{"formula": "(N_O + F) near the a-SiO2/a-InGaZnO4 interface (model 2)", "case": "in the amorphous InGaZnO4, 3.5 Å away from interface 1", "xc": "TASK", "remark": "one site in one model; a metastable level in HSE06; includes a wider rearrangement of the stack; its depth differs with its charge; the same calculation in HSE06 missed its lab check", "E(0/-1) − EV, with EV of amorphous InGaZnO4 [eV]": 1.07}
{"formula": "substitutional nitrogen (N_O) near the interface in an amorphous Al2O3-on-InGaZnO4 stack, both layers amorphous", "case": "d = 2.6 Å from interface 2 into a-Al2O3, local coordination 2 × Al", "xc": "DFT-HSE06", "remark": "one site in one model; a metastable level; not converged with the cell's size; its depth differs with its charge; this method missed its lab check", "E(+2/+1) − EV, with EV of amorphous InGaZnO4 [eV]": 1.32, "(+2/+1) charge transition level below the CBM of amorphous InGaZnO4 [eV]": 1.30, "E(+2/+1) − EV, with EV of amorphous Al2O3 [eV]": 1.10, "(+2/+1) charge transition level below the CBM of amorphous Al2O3 [eV]": 4.34}